formula & system & theory & remark & result \\
\hline
β-Si$_3$N$_4$ & interstitial H atom neighboring a N vacancy ($\mathrm{H_{i}}$–$\mathrm{V_{N}}$), on the N site with 3 Si neighbours at a mean 1.73 Å, net spin 1 μB at charge +1 and 0 μB at charge 0, in a metastable form at charge 0 & r2SCAN + one-dimensional multiphonon theory with HSE06 coupling & one charge is never the lowest (negative U); a lower electronic state was found; such values missed their lab check badly, and real capture can be far faster & hole capture cross section by direct multiphonon emission at 300 K for the defect in charge state 0 2.8e-17 cm² \\
Ge-I & Te at a substitutional site (TeGe), neutral & HSE06 (partly with r2SCAN force constants) + T-matrix & not checked against measurements; from a small supercell, whose images affect the defect strongly; the force constants are rough & lowest resonant phonon-scattering frequency, sharp or broad, from the scattering phase shifts 5.0 THz \\
oxygen vacancy (V_O) in amorphous aluminum tin zinc oxide with Al:Sn:Zn = 1:2:4 & mean over 3 sites with 2 Sn + 1 Zn around the O site, Fermi level at the conduction band minimum, against ½O2 & HSE06 hybrid DFT & a learned potential made the glass; not checked against measurements & defect formation energy E^f[X^q] for q = 0 3.13 eV \\
gaseous FeOF2 & name: difluorooxoiron & G0W0@ωB97X-D3(BJ)//ωB97X-D3(BJ) & not checked against measurements & binding energy of the occupied level numbered 19 from the HOMO, degenerate sets counted once 36.3 eV \\